zinc blende SiGe in #216, W(i), an ordered alloy, net spin 1 μB at charge +1 and 0 μB at charge 0
functional: DD-r2SCAN
remark: from an extrapolated curve; such barriers missed their lab check, and real ones can be far lower
classical barrier to hole trapping by the defect in charge state 0, from configuration-coordinate curves: 0.11 eV

beta-Si3N4 in P63/m, Cd on Si's site, net spin 2 μB at charge 0 and 1 μB at charge -1
functional: DFT (r2SCAN)
remark: the spin is unsure; from an extrapolated curve; such barriers missed their lab check, and real ones can be far lower
classical barrier to hole trapping by the defect in charge state -1, from configuration-coordinate curves: 0.00 eV
ΔEb for h⁺ capture (Marcus), initial charge state -1: 0.00 eV

low quartz (silicon dioxide), N(i), net spin 1 μB at charge -2 and 0 μB at charge -3, in a metastable form at charge -3
functional: DFT (r2SCAN)
remark: one charge is never the lowest (negative U); an unsure charge correction; one vibration describes it poorly; such barriers missed their lab check, and real ones can be far lower
classical barrier to electron trapping by the defect in charge state -2, from configuration-coordinate curves: 0.53 eV
ΔEb for e⁻ capture (Marcus), initial charge state -2: 0.24 eV
ΔEb for h⁺ capture (Marcus), initial charge state -3: 1.79 eV

monoclinic hafnium dioxide in #14, F(O)–Va(O) complex, on the O site with 4 Hf neighbours at a mean 2.20 Å and the O site with 3 Hf neighbours at a mean 2.08 Å, net spin 1 μB at charge 0 and 0 μB at charge -1
functional: HISS
remark: such barriers missed their lab check, and real ones can be far lower
classical barrier to electron trapping by the defect in charge state 0, from configuration-coordinate curves: 0.03 eV
ΔEb for e⁻ capture (Marcus), initial charge state 0: 0.03 eV

germanium, Au(Ge), net spin 0 μB at charge -1 and 1 μB at charge -2
functional: DFT (r2SCAN)
remark: the spin is unsure; one charge would lose its carrier to a band; such barriers missed their lab check, and real ones can be far lower
classical barrier to electron trapping by the defect in charge state -1, from configuration-coordinate curves: 0.05 eV
ΔEb for e⁻ capture (Marcus), initial charge state -1: 0.05 eV
ΔEb for h⁺ capture (Marcus), initial charge state -2: 0.82 eV

elemental silicon, Va(Si)–H(i) complex, net spin 1 μB at charge 0 and 2 μB at charge -1
functional: DD-r2SCAN
remark: the spin is unsure; the carrier changes its orbital on the way; such barriers missed their lab check, and real ones can be far lower
classical barrier to electron trapping by the defect in charge state 0, from configuration-coordinate curves: 0.06 eV
ΔEb for e⁻ capture (Marcus), initial charge state 0: 0.06 eV
ΔEb for h⁺ capture (Marcus), initial charge state -1: 0.35 eV

monoclinic indium gallium zinc oxide in #10, O(i), with its cations ordered, net spin 1 μB at charge +1 and 0 μB at charge 0
functional: DFT (r2SCAN)
remark: one charge would lose its carrier to a band; from an extrapolated curve; such barriers missed their lab check, and real ones can be far lower
classical barrier to electron trapping by the defect in charge state +1, from configuration-coordinate curves: 0.10 eV
ΔEb for e⁻ capture (Marcus), initial charge state +1: 0.23 eV
classical barrier to hole trapping by the defect in charge state 0, from configuration-coordinate curves: 0.29 eV
ΔEb for h⁺ capture (Marcus), initial charge state 0: 0.32 eV

HfZrO4 in Pc, W on Hf's site, net spin 1 μB at charge +1 and 2 μB at charge 0
functional: DFT (r2SCAN)
remark: the host also self-traps holes; from an extrapolated curve; such barriers missed their lab check, and real ones can be far lower
classical barrier to hole trapping by the defect in charge state 0, from configuration-coordinate curves: 1.13 eV